First-principles data

Calculations on anti-CdI2-type Ti₂O (-1.5% biaxial strain in the (0001) plane) with GGA-PBE yield a relative change in the (0001) interplanar spacing of 1.049 %. Calculations on GeBi2Sb2Te7 (P3m1) (+1.5% biaxial strain in the (0001) plane) with rev-vdW-DF2 yield a relative change in the (0001) interplanar spacing of -1.617 %. Calculations on 1T-TiSe₂ (+1% biaxial strain in the (0001) plane) with PBE+D3(BJ) yield a relative change in the (0001) interplanar spacing of -0.504 %. Calculations on Ga₇AlN₈ (P3m1, No. 156) (-1% biaxial strain in the (0001) plane) with GGA-PBEsol yield a relative change in the (0001) interplanar spacing of 0.487 %. Calculations on HfZrSe₂Te₂ (P3̄m1, No. 164) (-1.5% biaxial strain in the (0001) plane) with r2SCAN+D3(BJ) yield a relative change in the (0001) interplanar spacing of 0.701 %. With PBE+D3(BJ), we obtain for TiAsCl (P3m1, No. 156) (-1% biaxial strain in the (0001) plane) a relative change in the (0001) interplanar spacing of 0.443 %. Calculations on AgSbTi₂O₆ (R3, No. 146) (-2.25% biaxial strain in the (0001) plane) with GGA-PBE yield a relative change in the (0001) interplanar spacing of 2.111 %. Calculations on Cd₃SSeTe (P3m1, No. 156) (-1.5% biaxial strain in the (0001) plane) with r²SCAN yield a relative change in the (0001) interplanar spacing of 1.304 %. With PBE+D3(BJ), we obtain for rhombohedral SbI3 (R-3) (+2% biaxial strain in the (0001) plane) a relative change in the (0001) interplanar spacing of -1.239 %. With GGA-PBEsol, we obtain for Hf2Zr2C3N (R-3m) (+1.2% biaxial strain in the (0001) plane) a relative change in the (0001) interplanar spacing of -0.655 %. Calculations on InTe (R3m, No. 160) (-1.2% biaxial strain in the (0001) plane) with PBE+D3(BJ) yield a relative change in the (0001) interplanar spacing of 0.920 %. Calculations on CdZn3Te4 (P3m1) (-2.4% biaxial strain in the (0001) plane) with GGA-PBEsol yield a relative change in the (0001) interplanar spacing of 1.476 %. Calculations on trigonal BaSi₂ (P3̄m1, No. 164) (-4.5% biaxial strain in the (0001) plane) with GGA-PBE yield a relative change in the (0001) interplanar spacing of 3.508 %. With DFT-LDA, we obtain for AlB₂N₃ (P6₃mc, No. 186) (+0.5% biaxial strain in the (0001) plane) a relative change in the (0001) interplanar spacing of -0.123 %. With PBE+D3(BJ), we obtain for W3ZrS4Se4 (P-6m2) (+1.2% biaxial strain in the (0001) plane) a relative change in the (0001) interplanar spacing of -0.523 %. Calculations on Hf₃Zr₂S₃Se₇ (P3m1, No. 156) (+1.5% biaxial strain in the (0001) plane) with r2SCAN+D3(BJ) yield a relative change in the (0001) interplanar spacing of -0.700 %. Calculations on LaSb5O12 (R-3m) (-2.4% biaxial strain in the (0001) plane) with GGA-PBEsol yield a relative change in the (0001) interplanar spacing of 1.748 %. With GGA-PBEsol, we obtain for CsKCl₂ (R3̄m, No. 166) (-0.5% biaxial strain in the (0001) plane) a relative change in the (0001) interplanar spacing of 0.541 %. Calculations on Ga₈P₃NAs₄ (R3m, No. 160) (-0.75% biaxial strain in the (0001) plane) with GGA-PBEsol yield a relative change in the (0001) interplanar spacing of 0.357 %. With PBE+D3(BJ), we obtain for TaWMo₂Se₈ (P3m1, No. 156) (-2% biaxial strain in the (0001) plane) a relative change in the (0001) interplanar spacing of 0.775 %. With PBE+D3(BJ), we obtain for In₃GaSe₂S₂ (P3m1, No. 156) (-1.5% biaxial strain in the (0001) plane) a relative change in the (0001) interplanar spacing of 1.009 %. With GGA-PBEsol, we obtain for Ga₂AlAs₃ (P3m1, No. 156) (+0.8% biaxial strain in the (0001) plane) a relative change in the (0001) interplanar spacing of -0.404 %. Calculations on TaMoS₂Se₂ (P6̄m2, No. 187) (+1.2% biaxial strain in the (0001) plane) with PBE+D3(BJ) yield a relative change in the (0001) interplanar spacing of -0.358 %. Calculations on MgBi₂TiO₆ (R3, No. 146) (-1.6% biaxial strain in the (0001) plane) with DFT-LDA yield a relative change in the (0001) interplanar spacing of 1.290 %. With PBE+D3(BJ), we obtain for WS₂ (P6₃/mmc, No. 194) (+1.2% biaxial strain in the (0001) plane) a relative change in the (0001) interplanar spacing of -0.378 %. Calculations on Ga5Al3Se8 (P3m1) (+3% biaxial strain in the (0001) plane) with PBE+D3(BJ) yield a relative change in the (0001) interplanar spacing of -1.778 %. With GGA-PBEsol, we obtain for MgZn5S4Te2 (P3m1) (+3% biaxial strain in the (0001) plane) a relative change in the (0001) interplanar spacing of -1.749 %. With DFT-LDA, we obtain for MoC (P3m1) (-1.5% biaxial strain in the (0001) plane) a relative change in the (0001) interplanar spacing of 1.610 %. With GGA-PBEsol, we obtain for 2H-BaMnO₃ (P6₃/mmc, No. 194) (+1.5% biaxial strain in the (0001) plane) a relative change in the (0001) interplanar spacing of -0.270 %. With GGA-PBEsol, we obtain for Co2PtNi2 (R-3m) (+1.6% biaxial strain in the (0001) plane) a relative change in the (0001) interplanar spacing of -0.977 %. Calculations on LaGdO₃ (P3m1, No. 156) (-1% biaxial strain in the (0001) plane) with GGA-PBE yield a relative change in the (0001) interplanar spacing of 1.142 %. Calculations on W₂SeTe₃ (P3m1, No. 156) (-1.6% biaxial strain in the (0001) plane) with PBE+D3(BJ) yield a relative change in the (0001) interplanar spacing of 0.690 %.